PBEsol on r2SCAN geometries gives gold interstitial in amorphous W50Si20N30 (atom relaxed after insertion at the largest voids, unweighted mean over sites) (remark: the same calculation in r2SCAN missed its lab check; a learned potential made the glass; single hops understate the barrier to diffusion) a smallest single-jump activation barrier of 1.88 eV.